When NiPdSi₂ (space group P2₁, no. 4) is calculated with DFT-PBE (remark: doubtful: it includes the strain energy of another functional's geometry), the ΔHf is -0.29 eV atom⁻¹.
When ordered Y₃Ta₀.₅Nb₀.₅O₇ (space group C2/m, no. 12) is calculated with SCAN (remark: doubtful: it includes the strain energy of another functional's geometry), the mixing energy relative to Y₃TaO₇ and Y₃NbO₇ in the Cmcm structure is 0.045 meV/atom.
We ran DFT-r2SCAN on the zinc-blende CdS(110) surface (space group F4̄3m, no. 216) (thickness t = 10.3 Å) and found that its IP is 6.21 eV. In experiments on CdS (phase not stated), the ionisation energy is 6.7 eV (single crystal, (110) face, 1x1 surface).
When the B1 GdN(110) surface (thickness t = 7.0 Å) is calculated with DFT-PBEsol, the γ_surf is 1.85 J/m².
When a two-dimensional crystal of NiSBr (space group Pmmn, no. 59) (2L) is calculated with DFT (LDA), the work function φ is 5.67 eV.
When the ordered Mg₀.₅Cd₀.₂₅Zn₀.₂₅S(112̄0) surface (space group P3m1, no. 156) (thickness t = 4.0 Å) is calculated with RPBE, the computed band gap is 3.37 eV.
We ran DFT-PBEsol on the GaNi₂Sb(100) surface (space group Pmn2₁, no. 31) (thickness t = 3.7 Å) and found that its work function φ is 4.51 eV.
When ZrGeSi₄N₈ (space group C2/m, no. 12) is calculated with DFT-PBEsol, the cell parameter a is 9.872 Å, the b lattice parameter is 5.734 Å and the cell parameter along the c axis is 5.735 Å.
We ran DFT-PBEsol on Lu substituting for Ca in CaAgGaSb2 (space group P3m1) (1 in 6) and found that its substitution energy E_sub is 0.16 eV.
When the ordered W₀.₅Mo₀.₅(001) surface (space group Imma, no. 74) (thickness t = 18.0 Å) is calculated with DFT (LDA) (remark: doubtful: it includes the strain energy of another functional's geometry), the γ_surf is 3.42 J/m².
When the Cu(001) surface (thickness t = 9.1 Å) is calculated with DFT-PBEsol, the density of states N(E) averaged over approximately EF ± 0.2 eV is 0.289 states/eV per atom.
We ran DFT-r2SCAN on Au4Ag (space group P-1) and found that its density of states N(E) averaged over approximately EF ± 0.4 eV is 0.254 states/eV per atom.
We ran DFT-r2SCAN on the ferroelectric NaNO₂(110) surface (thickness t = 9.1 Å) and found that its IP is 6.00 eV.
When a two-dimensional crystal of ordered FeS₀.₅Se₀.₅ (space group P4mm, no. 99) (3L) is calculated with rev-vdW-DF2 (remark: doubtful), the density of states N(E) averaged over approximately EF ± 0.2 eV is 0.627 states/eV per atom.
We ran DFT-r2SCAN on the (11-20) surface of HgSiN2 (space group P3m1) (7.8 Å film) (remark: doubtful: the cells may differ in a second way, such as a distortion that only some of them made, so their differences needn't come from the stated change) and found that its EA is 5.28 eV.
We ran PET-OMAD-S (machine-learned potential) on Sn substituting for Al (10-fold site) in RuCuAl4 (space group R-3m) (1 in 16) and found that its substitution energy E_sub is 0.17 eV.
When neutral v_Si in PdPtSi (space group I4̄m2, no. 119) (supercell size: 24 atoms) is calculated with DFT-r2SCAN, the average outward displacement of the defect's nearest neighbors is -0.027 Å and the displacement d_max of the most displaced host atom is 0.080 Å.
When the VTa₂C₃(001) surface (space group Immm, no. 71) (thickness t = 18.6 Å) is calculated with vdW-DF2 (remark: doubtful: it includes the strain energy of another functional's geometry), the γ_surf is 2.90 J/m².
When Fe_Co in NiCoSi₄ (space group P4/mmm, no. 123) (sublattice concentration 1/4) is calculated with DFT-r2SCAN, the density of states N(E) averaged over approximately EF ± 0.4 eV is 0.214 states/eV per atom.
We ran DFT-PBE on the (100) surface of MgCu2O3 (space group Pmmn) (8.1 Å film) and found that its EA is 4.47 eV.
When AlIn₂N₃ (space group Cmc2₁, no. 36) is calculated with DFT-PBE, the computed largest energy gap near the Fermi level is 0.497 eV and the computed gap between the highest occupied and lowest unoccupied levels is 0.497 eV.
We ran DFT (LDA) on Zn_Ga in wurtzite GaAs (sublattice concentration 1/24) (remark: doubtful: it includes the strain energy of another functional's geometry) and found that its substitution energy E_sub is 0.56 eV.
We ran DFT-PBEsol on hcp Co (space group P63/mmc) (remark: doubtful) and found that its Fermi velocity averaged over the Fermi surface is 3.473 10⁵ m/s.
When the (100) surface of TiNiSi2 (space group Pmn21) (7.6 Å film) is calculated with WC, the density of states N(E) averaged over approximately EF ± 0.2 eV is 0.474 states/eV per atom.
We ran DFT-PBE on the ZnGaInO₄(112̄0) surface (space group R3m, no. 160) (thickness t = 5.0 Å) and found that its γ_surf is 1.05 J/m².
When WTaO₄ (space group Cmmm, no. 65) is calculated with DFT-PBE, the ΔHf is -2.26 eV atom⁻¹.
When ordered Mg₀.₈Cd₀.₂O (space group Immm, no. 71) is calculated with MACE-MPA-0 (machine-learned potential), the B0 is 142 GPa.
We ran DFT-PBE on a neutral O vacancy (next to 3 Cu and 1 Li) in LiCuO (space group C2/m) (24-atom cell) and found that its average outward displacement of the defect's nearest neighbors is -0.191 Å and its displacement d_max of the most displaced host atom is 0.392 Å.
We ran DFT-PBE on the AlIn₂P₂As(112̄0) surface (space group P3m1, no. 156) (thickness t = 4.2 Å) and found that its γ_surf is 0.49 J/m².
When the (10-10) surface of wurtzite GaN (space group P63mc) (8.3 Å film) is calculated with PBEsol+D3, the γ_surf is 2.07 J/m².
When Ga₂TaYAs₂ (space group F222, no. 22) is calculated with DFT-PBE, the atomic volume is 18.7 Å³ per atom.
We ran DFT-r2SCAN on the (010) surface of PtPdGeSi (space group Pmc21) (18.3 Å film) and found that its γ_surf is 1.62 J/m².